Calculated properties

- MnGe4Se5, (100) film, about 9 Å thick, with Sn for the outermost Ge: DFT-HSE06 net magnetization 0.50 Bohr magnetons per atom
- strontium zinc tin germanide Sr2Zn3SnGe4 (P-4m2, No. 115): DFT-r2SCAN density of states N(E) averaged over approximately E_F ± 0.4 eV 0.193 states/eV per atom
- hafnium titanium germanide Hf2Ti3Ge4 (P21/c, No. 14), (100) surface plane, 12.9 Å film: DFT-HSE06 computed energy gap 0.00 eV
- wolframite-type InVO4(001) surface (P2/c, No. 13), 4.9 Å film: DFT-r2SCAN EA 5.33 eV
- calcium oxide CaO2 (C2/c, No. 15), (010) surface plane, 7.1 Å film: HISS ionization potential (IP) 5.72 eV
- strontium gold arsenide SrAuAs (P-6m2, No. 187): DFT-r2SCAN cell parameter a 4.481 Å, c-axis lattice parameter 12.85 Å
- Sr2CuCrO3S (P4/nmm, No. 129): DFT-HSE06 net magnetization 0.38 Bohr magnetons per atom
- Co4Ni8Cu intermetallic (C2/m, No. 12), (100) surface plane, 3.9 Å film: DFT-r2SCAN net magnetization 1.12 Bohr magnetons per atom